Computed values

r2SCAN+rVV10 gives a Pbcn HfO2 (100) slab in vacuum (6 cation layers) (hkl in the 4.9 × 5.7 × 5.2 Å cell setting, 2 H2O/30 Å² adsorbed on each face) (remark: not checked against measurements; sensitive to the arrangement of H; the k-mesh can miss a band edge) an ionization energy averaged over both surfaces of 7.56 eV, an E_ea averaged over the two sides of 2.03 eV and a computed electronic band gap (counting any surface states) of 5.53 eV.